At the DFT-HSE06 level, tetragonal Cu2CrSe4 in #121 shows a calculated smallest direct gap of 1.036 eV.
According to r2SCAN-L, the (0 0 1) surface plane of monoclinic BaH4O2Br2 in #15 (15.2 Å thick) has a calculated smallest direct gap of 4.784 eV.
According to DFT-HSE06, orthorhombic TeSO4 in #46 has a calculated smallest direct gap of 4.720 eV.
At the sX-LDA level, monoclinic AgZnInSe3 in #8 shows a calculated smallest direct gap of 0.811 eV.
At the DFT-HSE06 level, monoclinic Na4GaI5 in #12 shows a calculated smallest direct gap of 4.020 eV.
At the DFT-r2SCAN level, the (001) surface of CsInBr2 in C2/c (16.7 Å film) shows a calculated smallest direct gap of 2.564 eV.
According to DFT-PBEsol, the (11-20) surface plane of trigonal In4N3As in #156 (5.5 Å thick) has a calculated smallest direct gap of 0.479 eV.
According to DFT-r2SCAN, the (1 1 0) surface plane of orthorhombic Tl2Cu2GeTe4 in #42 (16.5 Å thick) has a calculated smallest direct gap of 0.651 eV.
At the r2SCAN+rVV10 level, the (0 1 0) surface plane of monoclinic MgCd2O3 in #9 (10.4 Å thick) shows a calculated smallest direct gap of 1.437 eV.
According to DFT-HSE06, the (010) surface of In3GaPSb3 in Cm (8.8 Å film) has a calculated smallest direct gap of 1.521 eV.
According to N12-SX, the (1 1 0) surface plane of orthorhombic NaO (sodium peroxide) in #64 (4.3 Å thick) has a calculated smallest direct gap of 2.943 eV.
According to HSE06+D3, a free-standing 2D crystal of rhombohedral LaHCl2 in #160 (number of layers: 3) has a calculated smallest direct gap of 5.848 eV.